Simulation summary

[PBEsol] a-SiO₂ surface at a coverage of 4.1 OH/nm², band of the bend of OH bonded to Si (the 2nd highest in wavenumber of 3 such; one mode per cell) at the reacting site before the step O-H* + SiMe3(NC4H8) → O-SiMe2(NC4H8)* + CH4, simulation cell of 1.5 nm² (remark: not checked against measurements; one small patch, and a learned potential made the glass; rough, from few k-points): in-plane IR intensity per cell (x + y) = 22 km/mol
[r2SCAN+rVV10] clean (0001) surface of ruthenium, band of the Ru-F stretch of F bonded to Ru and W (mixed with the skeletal bend at W bonded to five F and three Ru; one mode per cell) at the reacting site after the step WF6 → WF5* + F*, simulation cell of 1.0 nm² (remark: not checked against measurements; the product may have lower forms): IR intensity per cell from the dynamic dipole normal to the surface = 14 km/mol
[rev-vdW-DF2] iridium(111) carrying a quarter monolayer of oxygen in fcc hollows, (2×2), band of the bend of IrH bonded to 9 Ir (the higher in wavenumber of 2 such; one mode per cell) at the reacting site after the step Pt(MeCp)Me3 → C9H15Pt* + H* (Pt(MeCp)Me3 dissociates at a C-H bond of the ring's methyl), simulation cell of 1.0 nm² (remark: not checked against measurements; the product may have lower forms): IR intensity per cell from the dynamic dipole normal to the surface = 0.0 km/mol
[PBEsol] otherwise H-terminated Si(110), band of the bend of SiH bonded to three Si (mixed with the bend of SiH bonded to Ge and two Si; 4 modes per cell) beside the reacting site before the step SiH2Cl2(g) → SiH2Cl* + Cl* (at two bonded surface atoms (bare Si and bare Ge)), simulation cell of 1.3 nm² (remark: not checked against measurements; rough, from few k-points): in-plane IR intensity per cell (x + y) = 1200 km/mol
[rev-vdW-DF2] a-InGaZnO₄ surface at a coverage of 6.9 OH/nm², band of the bend of OH bonded to Ga (the lower in wavenumber of 2 such; one mode per cell) at the reacting site before the step O-ZrCl3* + H2O → O-ZrCl2(OH)* + HCl (earlier: ZrCl4 binds at O-H and loses Cl as HCl), simulation cell of 1.2 nm² (remark: not checked against measurements; one small patch, and a learned potential made the glass; other bonds also changed, which the equation doesn't show): IR intensity per cell from the dynamic dipole normal to the surface = 9.1 km/mol
[PBEsol] β-Si₃N₄(101̄0) with NH₂ and NH coverages of 4.5 and 4.5 nm⁻², band of the Si-N stretch of NH2 bonded to Si (2 modes per cell) at the reacting site before the step N-H* + SiMe3(NMe2) → N-SiMe3* + HNMe2, simulation cell of 1.3 nm² (remark: not checked against measurements): IR intensity per cell from the dynamic dipole normal to the surface = 61 km/mol
[r2SCAN+rVV10] hydroxylated α-Al₂O₃(0001) surface with 15.3 bridging OH groups per nm², band of the O-H stretch of weakly hydrogen-bonded OH bonded to two Al (the higher in wavenumber of 2 such; one mode per cell) at the reacting site before the step O-SiMe3* + TiCl4 → O-TiCl3* + SiMe3Cl (earlier: SiMe3(NMe2) binds at O-H and loses NMe2 as HNMe2), simulation cell of 1.4 nm² (remark: not checked against measurements): IR intensity per cell from the dynamic dipole normal to the surface = 57 km/mol
[PBEsol] Ge(100)-(2×1), with one OH and one H on each dimer, and every OH on the same side of the row, band of the skeletal bend at Mo bonded to Cl and three O (the higher in wavenumber of 2 such; one mode per cell) at the reacting site after the step O-H* + MoO2Cl2 → O-MoO2Cl* + HCl, 1.3 nm² cell (remark: not checked against measurements; the product may have lower forms): IR intensity per cell from the dynamic dipole normal to the surface = 1.0 km/mol
[rev-vdW-DF2] θ_O = 0.5 ML on Mo(110), threefold hollow sites, (2×1), band of the up-and-down vibration of H bonded to three Mo (mixed with the in-plane vibration of H bonded to three Mo; one mode per cell) at the reacting site after the step N2H4 → NHNH2* + H* (N2H4 dissociates at a bond to H), simulation cell of 1.1 nm² (remark: not checked against measurements; the product may have lower forms): IR intensity per cell from the dynamic dipole normal to the surface = 1.2 km/mol